{"formula": "dibarium trisilicate", "sg": "P2₁/c", "xc": "r2SCAN meta-GGA", "shear modulus G [GPa]": 32, "modulus of elasticity in tension [GPa]": 81}
{"formula": "CeCmO₄", "sg": "P4/nmm", "xc": "r2SCAN meta-GGA", "shear modulus G [GPa]": 53, "modulus of elasticity in tension [GPa]": 145}